{"compound": "barium zinc fluoride (110) on top of CaZn2P2 (10-11)", "method": "r²SCAN+rVV10", "interface separation energy [J m⁻²]": 0.89, "minimum distance across the interface d_min [Å]": 2.11, "interfacial dipole [eV]": 0.06}
{"compound": "trititanium aluminide (0001)/Ag2BaS2 (0001) interface", "method": "r²SCAN+rVV10 with HSE06 band edges", "remark": "this method failed a lab check: a barrier's change between two metals on one substrate", "n-type SBH [eV]": 0.01, "p-type SBH [eV]": 1.98}
{"compound": "magnesium (10-11) on top of zirconium silicate (110)", "method": "r²SCAN+rVV10", "minimum distance across the interface d_min [Å]": 1.96, "interfacial dipole [eV]": -0.16}
{"compound": "PdCoO2 (01-12) on top of RbHgF3 (110)", "method": "r²SCAN+rVV10", "minimum distance across the interface d_min [Å]": 1.84, "interfacial dipole [eV]": -1.26}
{"compound": "C49-TiSi2 on Si(001), with segregated Ga", "method": "r²SCAN with HSE06 band edges", "remark": "this method failed its lab check", "n-type SBH [eV]": 0.68, "p-type SBH [eV]": 0.44}
{"compound": "copper indium diselenide (101)/Ba2ZrS4 (110) interface", "method": "r²SCAN+rVV10 with HSE06 band edges", "valence band step from the substrate to the film [eV]": 0.98, "conduction band step from the substrate to the film [eV]": 0.36}
{"compound": "R-3m Bi(0001) on P-6m2 WN(0001)", "method": "r²SCAN+rVV10", "interface separation energy [J m⁻²]": 1.74, "minimum distance across the interface d_min [Å]": 2.78, "contact potential difference Φ(film) − Φ(substrate) [eV]": -1.44}
{"compound": "Mg(0001) on SiC(10−10) (4H structure)", "method": "r²SCAN+rVV10", "equilibrium interfacial distance d0 [Å]": 1.49}